First-principles data

[rev-vdW-DF2 on r2SCAN+rVV10 geometries] a-SiO2 with OH:Si = 1:6 (Si36O75H6 cell), reaction Si-OH + H2 → Si-H + H2O of one molecule with one Si-OH bond, local geometry of one 1.62 Å bond selected for an energetically low transition state: target Si linked to 4 O, outgoing O to 1 H and 1 Si at 118° relative to the reacting bond (remark: not checked against measurements; the glass is a bond-switching model): encounter complex energy relative to the infinitely separated molecule and glass = 0.06 eV
[TASK] vacant O site near the interface of SiO2 on the (001) surface of Si0.5Ge0.5 strained to Si, layer: amorphous SiO2, distance from interface 2: 4.5 Å, bonded atoms: 2 Si (remark: one site in one model; one charge is only metastable; not converged with the cell's size; the same calculation in HSE06 missed its lab check): (+2/+1) charge transition level above the VBM of Si0.5Ge0.5 = -0.99 eV, (+2/0) charge transition level above the VBM of Si0.5Ge0.5 = -2.08 eV